First-principles data

HSEsol predicts that FeZrTe in F$\bar{4}$3m, #216 has a volume of 18 Å^3/atom.

r²SCAN predicts that NaCaTi3NbV2Co6Sb8 in Pm has a volume of 19 Å^3/atom.

HSE gives CaFe$_3$Ti$_4$O$_{12}$ in R3, #146 a volume of 10 Å^3/atom.

r²SCAN gives LiSbP2S6 in R3 a volume of 23 Å^3/atom.

r²SCAN gives Ce2Lu10Pt3Al2Sn7O42 in P-3m1 a volume of 12 Å^3/atom.

r²SCAN gives Mg$_{24}$Bi$_8$N$_7$ in Pm$\bar{3}$m, #221 a volume of 18 Å^3/atom.

r²SCAN predicts that LiCa$_3$Ni$_4$H$_{12}$ in Im$\bar{3}$m, #229 has a volume of 8 Å^3/atom.

r²SCAN gives BaLaO$_2$ in R$\bar{3}$m, #166 a volume of 19 Å^3/atom.